Formula, Symmetry, Case, Functional, Remark, Isotropic ²⁹Si hyperfine parameter A_iso [MHz], Anisotropic ²⁹Si hyperfine constant b (A∥ = a + 2b) [MHz]
diamond cubic silicon, Fd-3m, "interstitial Ru atom (Ru_i), charge -1, spin 1/2, about D2d symmetry, nucleus: Si with 4 Si at 2.35 to 2.38 Å and 1 Ru at 2.68 Å, 2.68 Å from the atom with the most spin, mean of 2 alike", PBEsol on HSE06 geometries, the isotropic part lacks core polarization, 1.37, -0.31